Computed values

PBE predicts that a (100) slab of LaRhSi$_{3}$ [I4mm] (4.2 Å slab) (remark: doubtful: it includes the strain energy of another functional's geometry) has a surface energy σ of 1.20 J m-2.
PBE gives the In$_\text{Sn}$ defect in Sn$_{2}$TiGeSe$_{8}$ [P$\bar{4}$] (1 in every 4 substituted) a cell parameter a of 6.052 Å, a unit-cell edge length c of 10.33 Å, a mean distance between the dopant and its 4 nearest neighbours of 2.632 Å and a relative change in volume per atom of -1.855 %.
PBEsol predicts that In$_{3}$GaSc$_{2}$N$_{6}$ [Cm] has a harmonic mean of the directional hole effective masses of 0.978 m_e.
PBE+D3(BJ) predicts that GeSSe [P3m1] has a min. optical phonon freq. at Γ (imag. as negative) of 151.2 cm-1.